Within a mean-field microkinetic model on RPBE//rev-vdW-DF2 (worse than guessing on published processes), thermal ALD of CoAl on Al/Co-terminated CoAl(110) from Co(iPr-dad)2, then Al(CH3)3 (doses: 10 Pa for 2 s then 100 Pa for 10 s, with 5 s purges, iPr-dad: 1,4-diisopropyl-1,4-diazabutadiene) (remark: this model missed its lab check; the model has no sink for the precursor's carbon, so any that stays limits growth; no growth of CoAl, with solid C favoured; that may be false, as this functional puts deposition too far uphill) is found to have a net GPC (Al, 400 °C) of 0.00 atoms/nm² and a net GPC (Co, 400 °C) of 0.00 atoms/nm².
Ti on Si's site next to a vacancy of C in 4H-SiC (P63mc) (4H polytype, charge -1, spin 1/2, on the hexagonal site of C and the quasi-cubic site of Si, about Cs symmetry, nucleus: Si with 4 C at 1.85 to 1.89 Å, 3.12 Å from the atom with the most spin, mean of 2 alike) was studied in PBEsol on HSE06 geometries, where its spin-up minus spin-down electron count in the atom's Voronoi cell equals 0.009 electrons.
the fourth intermediate in the aqueous cleavage of the Si-N bond of Si(NH2)2F-NHSiH3 (a cluster model of silicon nitride) by F⁻ (3 further explicit waters, etchant at 1 mol/L, associative path; at this point: adduct) was studied in B3LYP-D4/C-PCM, where its internuclear distance of the scissile Si–N bond to the leaving group equals 1.998 Å, its Si-O bond length (entering group) equals 1.737 Å and its angle subtended at the central atom by the added group and the leaving group equals 91 deg.
Within r2SCAN, zinc blende GaN doped with 25% La on the cation sites (0 GPa, Ga$_{36}$La$_{12}$N$_{48}$ quasirandom supercell, single configuration) (remark: not checked against measurements; sensitive to the k-mesh or electronic state) is found to have a relative energy with respect to the wurtzite phase of 72.9 meV per formula unit.
Within r²SCAN-D4//ωB97X-D3(BJ), the gas-phase dissociative electron attachment e⁻ + SnMe(vinyl) → SnMe⁻ + C2H3 (remark: not checked against measurements) is found to have a 0 K thermochemical limit for the reaction of 1.53 eV.
Within HSE06, the (Au$_{Si}$–H$_{i}$) defect complex in c-Si (charge 0, spin 1, about Cs symmetry, nucleus: Au with 1 H at 1.71 Å and 4 Si at 2.36 to 2.55 Å, part of the defect and with the most spin) (remark: the ground state is unsure) is found to have a spin-up minus spin-down electron count in the atom's Voronoi cell of 0.312 electrons, a s-projected spin magnetization within the atom's PAW sphere of -0.005 electrons, an atomic p spin population ρ$_{p}$ (PAW sphere) of 0.156 electrons and an atomic d spin population ρ$_{d}$ (PAW sphere) of 0.066 electrons.
Within HSE06 + Boltzmann transport with a constant mean free path, hexagonal BaTiSe$_{3}$ (r2SCAN-relaxed structure) (remark: the same calculation in r2SCAN missed its lab check; without dispersion, so weakly bound layers or chains may lie too far apart; its Fermi surface is small, so slight doping could change this greatly; this method found a gap on its coarse mesh, which may be false; so anisotropic that a polycrystal's value can lie far from the mean) is found to have an ordinary Hall effect (OHE) coefficient in a weak a-axis magnetic field at 295 K (negative for electrons) of -119 ×10⁻¹⁰ m³/C, a normal Hall coefficient at 295 K in a weak magnetic field parallel to c (negative for n-type conduction) of 207 ×10⁻¹⁰ m³/C and an ordinary Hall effect (OHE) coefficient averaged over orientations at 295 K (weak field, negative for electrons) of -10.5 ×10⁻¹⁰ m³/C.
Within r²SCAN+rVV10, the etch step *NH2 + *NH → *N + NH3(g) (NH3 forming from NH2 and a neighbouring NH; once the site has reacted with 3 HF) on bare (10$\bar{1}$0) surface of GaN (in-plane cell area of 0.99 nm²) (remark: not checked against measurements; the initial surface may have a lower form) is found to have a rxn energy (to sep. products) of 4.48 eV and a reaction energy (to the adsorbed products, before desorption) of 2.49 eV.
Within transition-state theory on optB88-vdW//r²SCAN+rVV10 (no better than guessing on published processes), the initial uptake of bis(ethylcyclopentadienyl)ruthenium after the inhibitor trimethylamine (100 Pa; a full layer wherever it stays) on Ru(0001) (bare) versus SiOCH, represented by methylated amorphous SiO$_{2}$ with 2.8 Si–CH$_{3}$ and 1.4 OH per nm² (under 10 Pa of precursor) (remark: r2SCAN+rVV10 missed its lab check on sticking probabilities; first steps on ideal surfaces, not a film's selectivity; one patch of a glass that a learned potential made; the limits are for a further step that takes 1 s or no time; the slab may have a lower form; this approach missed its lab check on selectivity; uptake on Ru(0001) is rough; uptake on SiOCH may be too high) is found to have a lower bound on log10(r$_{uptake}$ on Ru(0001) / r$_{uptake}$ on SiOCH) at 150 °C of 6.4 and an upper estimate of log10 of the uptake rate on Ru(0001) relative to SiOCH at 150 °C of 10.1.
the gas-phase dissociative electron attachment e⁻ + TaF4(NHMe) → TaF4 + NHMe⁻ was studied in PBE0-D3(BJ)//ωB97X-D3(BJ) (remark: not checked against measurements), where its 0 K thermochemical limit for the reaction equals 3.64 eV.
Within ωB97M-V//ωB97X-D3(BJ), the gas-phase dissociative ionization e⁻ + Bi(SH) → Bi⁺ + SH + 2 e⁻ (remark: not checked against measurements; an atom's spin-orbit lowering may be too small) is found to have a 0 K thermochemical limit for the reaction of 9.52 eV.
Within RPBE on rescaled r²SCAN geometries, a self-supporting film (orientation (101), thickness 0.75 nm) of Mo$_{2}$N (I4$_{1}$/amd) (12-atomic-layer slab, Mo-terminated on both sides, unrelaxed spacing of 0.94 Å to the subsurface Mo/N layer, T = 300 K, transport along [1$\bar{1}$$\bar{1}$]) (remark: not checked against measurements) is found to have a ballistic conductance per width G/W at -0.2 eV relative to the Fermi level of 6.41 G₀/nm, a ballistic conductance per width G/W at -0.1 eV relative to the Fermi level of 5.50 G₀/nm, a ballistic conductance per width G/W at +0.1 eV relative to the Fermi level of 5.16 G₀/nm and a ballistic conductance per width G/W at +0.2 eV relative to the Fermi level of 4.30 G₀/nm.
A Ga atom (neighbours O at 1.82, 1.83, 1.89 and 1.90 Å; nearest metal Ga at 2.81 Å) in a-InGaZnO$_{4}$ (cooling rate 270 K/ps) (pristine, quenched model 6) was studied in LAK ΔSCF on r²SCAN geometries (remark: not checked against measurements; a learned potential made the glass), where its XPS chemical shift ΔE$_{b}$ of the Ga 2p level relative to its mean in the defect-free film equals -0.03 eV.
Within ωB97M-V//ωB97X-D3(BJ), the gas-phase dissociative ionization e⁻ + SiCl3(OMe) → SiCl3 + OCH3⁺ (rearranged) + 2 e⁻ (remark: not checked against measurements) is found to have a 0 K thermochemical limit for the reaction of 12.20 eV.
Within r²SCAN on r²SCAN+rVV10 geometries, a free-standing (001)-oriented anatase TiO$_{2}$ film (I41/amd, 6 cation layers thick) (double-sided adsorption, 3 NH$_{3}$ per side per (2×2) cell of 57 Å²) (remark: not checked against measurements; sensitive to the arrangement of H) is found to have a magnitude of the vacuum-level offset between the two faces of 0.57 eV.
The reaction O-H* + HfCl4 → O-HfCl3* + HCl at a full inhibitor layer of butanethiol (bound by BuSH + OH* → C4H9S* + H2O; 3.1 per nm²), less one molecule per cell, on amorphous Ta$_{2}$O$_{5}$ with 4.7 OH/nm² (surface cell area 1.27 nm², p = 10 Pa) was studied in transition-state theory on ωB97M-V//r²SCAN+rVV10 (remark: not checked against measurements; an unconfirmed saddle; one patch of a glass that a learned potential made; the slab has a lower form; with estimated vibrations), where its Arrhenius activation energy E$_{a}$ with the adsorbed state as initial state, T = 250 °C equals 0.87 eV, its lg(k/s⁻¹) for the reaction starting from the adsorbed state, 250 °C equals 4.8, its log10 k$_{r}$ (reverse reaction, k$_{r}$ in s⁻¹) at 250 °C equals 12.5 and its log10 of the reaction probability at 250 °C equals 0.0.
Within scalar-relativistic PBE0, a free pair of neutral zirconium and antimony atoms (lowest-energy state found, with respect to the isolated atoms) (remark: not checked against measurements) is found to have an energy relative to the separated atoms at R = 0.35 Å of 8117.4 eV, an energy relative to the separated atoms at R = 0.4 Å of 5571.6 eV, an energy relative to the separated atoms at R = 0.45 Å of 3972.9 eV, an energy relative to the separated atoms at R = 0.5 Å of 2940.0 eV, an energy relative to the separated atoms at R = 0.6 Å of 1702.3 eV and an energy relative to the separated atoms at R = 0.7 Å of 1006.0 eV.
Within PBEsol, randomly distributed O interstitials in MoSi$_{2}$ (I4/mmm) (defect-to-lattice-site ratio 5.8:100) is found to have a typical spacing from one oxygen atom to the closest other oxygen atom of 3.74 Å, a typical separation of O from its nearest Mo neighbour of 2.06 Å, a typical separation of O from its nearest Si neighbour of 1.78 Å, a typical spacing from one molybdenum atom to the closest other molybdenum atom of 3.14 Å, a typical separation of Mo from its nearest Si neighbour of 2.53 Å and a typical spacing from one silicon atom to the closest other silicon atom of 2.58 Å.
zinc blende Al$_{0.75}$Sc$_{0.25}$N with O on 6.25% of the anion sites and compensating vacancies on 2.08% of the cation sites (0 GPa, Al$_{35}$Sc$_{12}$N$_{45}$O$_{3}$ quasirandom supercell, single configuration) was studied in PBEsol (remark: not checked against measurements), where its lattice parameter a equals 4.493 Å.
Within r2SCAN, a Zn atom (bonded to 4 O at 1.90 to 2.16 Å) in amorphous multicomponent oxide with In, Ga and Zn cations in a mole ratio of 1:3:6 (pristine, quenched model 3) (remark: such values missed their lab check; a learned potential made the glass) is found to have a C_Q(⁶⁷Zn) of 31.7 MHz and an asymmetry η$_{Q}$ of the quadrupole coupling tensor of 0.48.
the aqueous cleavage of the Si-O bond of SiF3-OB(OH)3⁻ (a cluster model of borosilicate glass) by HF with H3O⁺ (microsolvated by 3 additional H2O, c(preassociated etchant) = 1 mol/L, associative path) was studied in ωB97M-V/SMD//B3LYP-D4 (remark: this method missed its lab check), where its electronic part (gas phase) of the Gibbs activation barrier at 25 °C equals 30.0 kJ mol⁻¹, its implicit solvation contribution to the free energy barrier at 25 °C equals -6.6 kJ mol⁻¹, its ZPE part of the Gibbs barrier (25 °C) equals 0.8 kJ mol⁻¹, its ΔH$_{therm}$ contribution to ΔG‡(25 °C) equals -0.5 kJ mol⁻¹ and its -TΔS term in the Gibbs free energy barrier at 25 °C equals 1.9 kJ mol⁻¹.
Within r²SCAN with HSE06 band edges + a polaron self-interaction correction, the Ta$_{Ga}$ defect in β-Ga$_{2}$O$_{3}$ (C2/m) (at the 4i position with 6 O nearest neighbours at 2.00 Å on average) (remark: a lower state may be missing) is found to have a ZPL energy for hole capture by the +1 charge state of 3.29 eV, a reorganisation energy λ for hole capture by a centre of charge +1 of 0.96 eV, a mean phonon energy of the q → q + 1 hole-capture transition with q = +1 of 75 meV, a lower bound on the Huang–Rhys factor S for hole capture in charge state +1 of 12.9, a classical hole capture barrier from the configuration coordinate diagram (initial charge +1) of 1.40 eV and a photoluminescence linewidth at 300 K for recombination of a valence-band hole with the defect in charge state +1 of 0.67 eV.
An O atom (bonded to 2 In and 2 Zn; 3.00 Å from the defect) at interstitial H (charge -1; as a hydroxyl; nearest metals Zn at 2.3 Å, Ga at 2.4 Å, Zn at 2.9 Å, In at 2.9 Å and Ga at 3.0 Å) in amorphous multicomponent oxide with In, Ga and Zn cations in a mole ratio of 1:2:1 was studied in r2SCAN (remark: such values missed their lab check; a learned potential made the glass; metals trap two of the electrons, and in HSE06 such forms are almost never as stable as charge +1; includes a lasting rearrangement of the glass), where its C_Q(¹⁷O) equals 2.43 MHz and its asymmetry η$_{Q}$ of the quadrupole coupling tensor equals 0.78.
Within r²SCAN+rVV10, a free-standing (011) film of 8 cation layers cut from monoclinic (P21/c) ZrO2 (1×2 cell, bare) (remark: not checked against measurements) is found to have a surface energy γ (mean of both faces) of 1.80 J m⁻², a relative energy with the bulk monoclinic (P21/c) phase set to zero of 533.0 meV per cation and a magnitude of the vacuum-level offset between the two faces of 0.00 eV.
Within HSE06 on r²SCAN geometries, an O atom (bonded to 1 In and 2 Ga; 2.46 Å from the defect) at interstitial H (charge -1; as H on metal; nearest metals Ga at 1.5 Å, Ga at 2.6 Å, Ga at 2.9 Å, In at 2.9 Å and In at 3.3 Å) in amorphous oxide of In and Ga in the atomic ratio 2:1 (remark: such values missed their lab check; a learned potential made the glass; usually not the lowest form at this charge; includes a lasting rearrangement of the glass) is found to have a C_Q(¹⁷O) of 6.00 MHz.
Within r²SCAN-D4//PBE0-D3(BJ), the gas-phase reaction TiCp(OMe)3 + NH3 → TiCp(NH2)(OMe)2 + MeOH (remark: not checked against measurements; the saddle lies below the separated products; the barrier from the reactants' complex may be much higher) is found to have an apparent enthalpy barrier of the single step at 298 K, relative to infinitely separated reactants of 58.5 kJ mol⁻¹.
Within HSE06 (relaxed in HSE06) + transition-state theory with r²SCAN prefactors, interstitial H in amorphous In-Ga-Zn oxide (In:Ga:Zn = 3:1:1) (remark: a learned potential made the glass; the activation energy is too high, to judge by measurements) is found to have a σ(E$_{a}$) of the defect diffusivity across samples, q = +1, T = 100–400 °C of 0.13 eV.
The As$_{O}$ defect in α-quartz SiO$_{2}$ (P3$_{2}$21) (each chemical potential set to the energy per atom of the pure element) was studied in HSE06 (remark: not checked against measurements), where its formation energy at the VBM for charge state 0 equals 7.17 eV and its formation energy at the VBM for charge state -1 equals 12.33 eV.
Within a collision-limit estimate on CCSD(T)//PBE0-D3(BJ) with Lindemann falloff, the gas-phase reaction AlH2(CH2CHCH2) → AlH2 + CH2CHCH2 (remark: not checked against measurements; the program warned about an electronic state) is found to have a log10 of an upper bound on the rate constant in s⁻¹ at 300 °C, in 100 Pa of N$_{2}$ of -7.8.
Within transition-state theory on r²SCAN+rVV10, the reaction [C4H10O3P]* + Mo(PhEt)2 → [C4H10O3P]Mo(PhEt)* + PhEt (Mo(PhEt)2 = bis(ethylbenzene)molybdenum) at a full inhibitor layer of butylphosphonic acid (bound by BuPO3H2 → PC4H10O3* + ½ H2; 5.6 per nm²), less one molecule per cell, on bare TiN(100) (1.78 nm² cell, gas at 10 Pa) (remark: not checked against measurements; from a constrained structure, not a true saddle; its electronic state is in doubt; with estimated vibrations) is found to have a base-10 logarithm of the Arrhenius A factor for reaction from the adsorbed precursor state in s⁻¹ at 250 °C of 12.8 and a lg(k/s⁻¹) for the reaction starting from the adsorbed state, 250 °C of -38.9.
An F atom (bonded to C, and to Ti of the surface) of intact adsorbed hexafluoroacetylacetone (enol) on clean (001)-oriented C54 TiSi$_{2}$ surface (surface coverage 0.64 nm⁻²) was studied in r²SCAN ΔSCF on r²SCAN+rVV10 geometries (remark: its lab check passed, but had no case like this; the thin slab distorts; the surface is metastable, as it has a lower form), where its binding energy E$_{b}$ of the fluorine 1s level with respect to the Fermi energy after calibration to one experimental line equals 688.42 eV.
Within r²SCAN on HSE06 geometries, the N$_{i}$ defect in beta-Si$_{3}$N$_{4}$ (charge -2, spin 1/2, about C1 symmetry, nucleus: Si with 5 N at 1.75 to 1.89 Å, 1.83 Å from the atom with the most spin) (remark: this charge is never the stable one) is found to have a spin-up minus spin-down electron count in the atom's Voronoi cell of 0.004 electrons.